DFT results

Sn2SiGe3N8 (Pm)
functional: PBEsol
remark: doubtful
hole effective mass (harmonic mean over directions): 2.479 mₑ

Ge2SSe (P21/m), sheet, 1 layer
functional: GLLB-SC
hole effective mass (harmonic mean over directions): 0.314 mₑ

ordered SnSe0.25S0.75 (Pm), 2D form, 2 monolayers
functional: PBE
hole effective mass (harmonic mean over directions): 0.244 mₑ

MgZn2Si3N6 (Cm)
functional: PBE+D3(BJ)
remark: doubtful
hole effective mass (harmonic mean over directions): 0.698 mₑ

ordered Sc0.8In0.2N (C2/m)
functional: PBEsol
hole effective mass (harmonic mean over directions): 0.520 mₑ
GH: 141.0 GPa
VRH Young's modulus: 344.3 GPa

BiScSTe2 (R3m), 2D form, 1 ML
functional: revPBE
hole effective mass (harmonic mean over directions): 0.415 mₑ

ordered SrHf0.5Ti0.5O3 (I4/m)
functional: LDA
remark: doubtful
hole effective mass (harmonic mean over directions): 1.791 mₑ

SnPtS4 (C2/m), 2D form, 2 monolayers
functional: GLLB-SC
hole effective mass (harmonic mean over directions): 0.506 mₑ

Hf2ZrSnO8 (Pm)
functional: LDA
remark: doubtful
hole effective mass (harmonic mean over directions): 1.528 mₑ

ordered In0.2Ga0.8P0.6As0.4 (Cm)
functional: PBEsol
hole effective mass (harmonic mean over directions): 0.141 mₑ
GH: 43.85 GPa
VRH Young's modulus: 109.9 GPa
ν_VRH: 0.253
estimated Vickers hardness (empirical correlation): 6.622 GPa

ordered Hf0.5Zr0.5GeO4 (Cm)
functional: r2SCAN
remark: doubtful
hole effective mass (harmonic mean over directions): 2.479 mₑ

YInAl2O6 (R3)
functional: PBE
hole effective mass (harmonic mean over directions): 1.586 mₑ

Al6AsP2Sb3 (Cm)
functional: PBE
hole effective mass (harmonic mean over directions): 0.212 mₑ
GH: 34.83 GPa
VRH Young's modulus: 87.45 GPa
highest phonon frequency at q = 0 for the cell used in the calculation: 395.1 cm^-1
mixing energy relative to Al2AsSb and Al2PSb in the R3m structure: -0.394 meV atom⁻¹
ν_VRH: 0.255

MgZnSnO4 (Pmc21)
functional: PBE+D3(BJ)
hole effective mass (harmonic mean over directions): 1.942 mₑ

ordered Ga0.5Al0.5Te (P3m1)
functional: MS2
hole effective mass (harmonic mean over directions): 0.397 mₑ

Bi3SbS6 (Cm)
functional: r2SCAN+D3(BJ)
remark: doubtful
hole effective mass (harmonic mean over directions): 3.576 mₑ

α-SnSe, 2D form, 4 monolayers
functional: rev-vdW-DF2
hole effective mass (harmonic mean over directions): 0.273 mₑ

Cs4BaBr6 (R-3c)
functional: PBE
remark: doubtful
hole effective mass (harmonic mean over directions): 2.241 mₑ

Ba2SrHf2TiO9 (Cmmm)
functional: r2SCAN
remark: doubtful
hole effective mass (harmonic mean over directions): 1.496 mₑ

Bi2Sb4Se3Te6 (C2/m), 2D form, 2 monolayers
functional: r2SCAN
hole effective mass (harmonic mean over directions): 0.404 mₑ

ordered Mg0.25Zn0.75O (Pm)
functional: WC
hole effective mass (harmonic mean over directions): 0.635 mₑ

ordered Hf0.75Zr0.25SnS4 (P2/m)
functional: PW91
hole effective mass (harmonic mean over directions): 0.695 mₑ

Mg5Zn2O7 (C2/m)
functional: PBE
hole effective mass (harmonic mean over directions): 1.587 mₑ

ordered RbAl0.75Ga0.25O2 (P-4m2)
functional: PBEsol
remark: doubtful
hole effective mass (harmonic mean over directions): 1.964 mₑ

ordered Sn0.75Si0.25SSe, 2D form
functional: PBE
hole effective mass (harmonic mean over directions): 0.544 mₑ
mean in-plane stiffness (2D Young's modulus): 65.38 N/m

CdZnCl4 (C2/m)
functional: PBEsol+D3(BJ)
remark: doubtful
hole effective mass (harmonic mean over directions): 1.245 mₑ

In4Al2Se3S3 (Cm)
functional: r2SCAN+D3(BJ)
hole effective mass (harmonic mean over directions): 1.029 mₑ

LiAgBiNbO6 (R3)
functional: PBEsol
remark: doubtful: the gap is so narrow that the bands may be inverted
hole effective mass (harmonic mean over directions): 1.501 mₑ

ordered K2.5Na0.5Sb (P3m1)
functional: LDA
remark: doubtful
hole effective mass (harmonic mean over directions): 1.241 mₑ

WMoS2Se2 (Cm), sheet, 1 layer
functional: PBE+D3(BJ)
hole effective mass (harmonic mean over directions): 0.541 mₑ

BiSb3STeSe4 (Cm)
functional: PBE+D3
remark: doubtful: the gap is so narrow that the bands may be inverted
hole effective mass (harmonic mean over directions): 0.527 mₑ

ZrS2, sheet
functional: PBE
hole effective mass (harmonic mean over directions): 0.264 mₑ